Computed values

Formula  Space group  Case  Method  Remark  Result
lutetium indium gold oxide (LuIn2AuO6)  P-1  -  r2SCAN meta-GGA  without LO-TO splitting  ω_max(Γ) 650 cm⁻¹
HfAuAl  F-43m  -  HSEsol  -  calculated electronic band gap 1.0 eV
CoTeO  P4/nmm  -  HSE12s  -  calculated electronic band gap 0.0 eV
ZrTiTa4Mo6  C2/m  at 5 GPa  EAM (force field)  without LO-TO splitting  ω_max(Γ) 284 cm⁻¹